Q: What does DFT (r2SCAN) give for Zn3In2O4 (P-3m1, no. 164)?
A: The density is 6.32 g/cm³, the energy above competing phases is 12 meV/atom, the cohesive energy is 3.71 eV/atom and the states at Fermi level is 0.07 per eV per atom.

Task: estimate the r2SCAN+U result for NiIr2O5 (Cm, no. 8).
Answer: density 10.52 g/cm³, energy above competing phases 46 meV/atom and states at Fermi level 0.36 per eV per atom

Q: What does r2SCAN+rVV10 give for BiTi2O6 (P-1, no. 2)?
A: The density is 6.03 g/cm³, the energy above competing phases is 16 meV/atom and the cohesive energy is 5.92 eV/atom.

Q: What does DFT (r2SCAN) give for Li4SeO5 (C2/c, no. 15)?
A: The density is 3.23 g/cm³, the energy above competing phases is -22 meV/atom and the cohesive energy is 4.04 eV/atom.

Task: estimate the DFT (r2SCAN) result for ScIr2 (R32, no. 155) (NSP calculation).
Answer: density 14.36 g/cm³, cohesive energy 6.91 eV/atom and states at Fermi level 0.54 per eV per atom

Q: What does r2SCAN+rVV10 give for Bi4As2S3 (C2/m, no. 12)?
A: The density is 7.37 g/cm³, the energy above competing phases is 42 meV/atom, the cohesive energy is 3.07 eV/atom and the states at Fermi level is 0.01 per eV per atom.

Task: estimate the r2SCAN+rVV10 result for LaYNi2Te5 (P1, no. 1).
Answer: density 6.04 g/cm³, energy above competing phases 109 meV/atom, cohesive energy 4.41 eV/atom and states at Fermi level 0.20 per eV per atom

Task: estimate the DFT (r2SCAN) result for CsAgFeCrV2O9 (P21/m, no. 11).
Answer: density 4.22 g/cm³, energy above competing phases 35 meV/atom and cohesive energy 5.24 eV/atom

Task: estimate the DFT (r2SCAN) result for Fe9Sn (Cmmm, no. 65).
Answer: density 8.21 g/cm³, energy above competing phases 31 meV/atom, cohesive energy 4.49 eV/atom and states at Fermi level 0.54 per eV per atom

Task: estimate the DFT (r2SCAN) result for GeRu2O5 (C2/c, no. 15).
Answer: density 7.08 g/cm³ and cohesive energy 5.01 eV/atom

Task: estimate the r2SCAN+U result for MnVSiO4 (Pnma).
Answer: density 4.13 g/cm³

Q: What does DFT (r2SCAN) give for Ti2FeAl (F-43m, no. 216)?
A: The density is 4.98 g/cm³, the energy above competing phases is 130 meV/atom, the cohesive energy is 4.61 eV/atom and the states at Fermi level is 0.93 per eV per atom.